Simulation summary

crystal	method	remark	result
H_i defect in amorphous In-Ga-Zn oxide, cation ratio In:Ga:Zn = 3:1:1	HSE06 (relaxed in HSE06)	a learned potential made the glass; the activation energy is too high, to judge by measurements	standard deviation across samples of the long-range diffusion barrier starting from the lowest-energy site, charge +1 0.13 eV
O-site vacancy in 1:5 Ga:Zn amorphous oxide (cation atomic ratio)	HISS	a learned potential made the glass; not checked against measurements	standard deviation across samples of the long-range diffusion barrier starting from the lowest-energy site, charge +2 0.07 eV